Computed values

* H substituting for N at the 180° domain wall on (11-20) in wurtzite AlN, armchair polarity-inversion boundary, defect charge +2, one per 107 Å² of interface, migration without kinks or bulging: PBEsol on r²SCAN+rVV10 geometries (remark: not checked against measurements; uncorrected for its images' field, which can attract the wall) barrier to the wall stepping through the defect in the more favorable direction 1.561 eV, activation energy for the domain wall to step through the defect (harder direction) 1.561 eV, highest overall energy barrier for domain-wall motion past the defect in the easier direction 2.261 eV, overall energy barrier for the domain wall to pass the defect, harder direction 2.263 eV